{"compound": "lithium lanthanum selenide LiLaSe₂", "space_group": "No. 14", "method": "r2SCAN", "volumetric mass density [g/cc]": 5.14, "energy above the lowest-energy combination of other phases [meV per atom]": 1, "atomisation energy per atom [eV per atom]": 4.64}
{"compound": "La-Mg compound La₃Mg₅", "space_group": "No. 65", "method": "r2SCAN", "volumetric mass density [g/cc]": 3.76, "energy above the lowest-energy combination of other phases [meV per atom]": 66, "atomisation energy per atom [eV per atom]": 2.62, "total density of states (TDOS) at EF [per eV per atom]": 0.81}
{"compound": "potassium iron oxide K₄Fe₂O₅", "space_group": "No. 14", "method": "r2SCAN+U", "volumetric mass density [g/cc]": 3.14, "energy above the lowest-energy combination of other phases [meV per atom]": -10}
{"compound": "lanthanum zinc oxide La₄Zn₃O₉", "space_group": "No. 15", "method": "r2SCAN", "volumetric mass density [g/cc]": 5.55, "energy above the lowest-energy combination of other phases [meV per atom]": 171, "atomisation energy per atom [eV per atom]": 5.60}
{"compound": "Zr-Zn compound Zr₆₃Zn", "space_group": "No. 229", "method": "r2SCAN", "volumetric mass density [g/cc]": 6.54, "energy above the lowest-energy combination of other phases [meV per atom]": 109, "atomisation energy per atom [eV per atom]": 5.53, "total density of states (TDOS) at EF [per eV per atom]": 1.44}
{"compound": "Mn₈MgSi₁₀O₃₀", "space_group": "No. 1", "method": "r2SCAN+U", "volumetric mass density [g/cc]": 3.59, "energy above the lowest-energy combination of other phases [meV per atom]": 46}
{"compound": "Zr6CN2", "space_group": "C2/m", "method": "r2SCAN", "volumetric mass density [g/cc]": 6.47, "energy above the lowest-energy combination of other phases [meV per atom]": 46, "atomisation energy per atom [eV per atom]": 6.83, "total density of states (TDOS) at EF [per eV per atom]": 0.48}
{"compound": "zirconium tin fluoride ZrSnF₆", "space_group": "No. 13", "method": "r2SCAN+rVV10", "volumetric mass density [g/cc]": 5.01, "energy above the lowest-energy combination of other phases [meV per atom]": -7, "atomisation energy per atom [eV per atom]": 5.29, "measured": "ZrSnF6 (phase not stated): density 4.21 g/cm³ (298 K)"}
{"compound": "sodium samarium telluride NaSmTe₂", "space_group": "No. 166", "method": "r2SCAN+rVV10", "volumetric mass density [g/cc]": 5.54, "energy above the lowest-energy combination of other phases [meV per atom]": -92}
{"compound": "lanthanum rhodium silicide La₃Rh₄Si₄", "space_group": "No. 71", "method": "r2SCAN", "volumetric mass density [g/cc]": 7.25, "energy above the lowest-energy combination of other phases [meV per atom]": 11, "atomisation energy per atom [eV per atom]": 5.82, "total density of states (TDOS) at EF [per eV per atom]": 0.49}
{"compound": "beta-GdH₂", "method": "r2SCAN", "volumetric mass density [g/cc]": 7.16, "energy above the lowest-energy combination of other phases [meV per atom]": -23, "atomisation energy per atom [eV per atom]": 3.64, "total density of states (TDOS) at EF [per eV per atom]": 0.24, "measured": "density 7.08 g/cm³"}
{"compound": "Mg2Pt3Sn2", "space_group": "R3m", "method": "r2SCAN", "volumetric mass density [g/cc]": 11.19, "energy above the lowest-energy combination of other phases [meV per atom]": 42, "atomisation energy per atom [eV per atom]": 4.56, "total density of states (TDOS) at EF [per eV per atom]": 0.38}
{"compound": "Ni₂Sb₃Te", "space_group": "No. 6", "method": "r2SCAN", "volumetric mass density [g/cc]": 7.82, "energy above the lowest-energy combination of other phases [meV per atom]": 14, "atomisation energy per atom [eV per atom]": 3.39, "total density of states (TDOS) at EF [per eV per atom]": 0.42}
{"compound": "Mo₃CoSb₄O₄F₃₆", "space_group": "No. 1", "method": "r2SCAN+rVV10", "volumetric mass density [g/cc]": 3.92, "energy above the lowest-energy combination of other phases [meV per atom]": 71, "atomisation energy per atom [eV per atom]": 3.98}
{"compound": "titanium molybdenum germanide Ti₃Mo₂Ge₃", "space_group": "No. 193", "method": "r2SCAN", "volumetric mass density [g/cc]": 7.25, "energy above the lowest-energy combination of other phases [meV per atom]": 36, "atomisation energy per atom [eV per atom]": 5.14, "total density of states (TDOS) at EF [per eV per atom]": 0.57}
{"compound": "CrB-type VB", "space_group": "No. 63", "method": "r2SCAN", "volumetric mass density [g/cc]": 5.72, "atomisation energy per atom [eV per atom]": 6.35, "total density of states (TDOS) at EF [per eV per atom]": 0.284, "measured": "density 5.44 g/cm³ (CrB type, pycnometry)"}